Calculated properties

Task: estimate the PBE result for monoclinic Ga$_{3}$AlB$_{2}$P$_{6}$ in Cm.
Answer: bulk modulus B$_{0}$ 96 GPa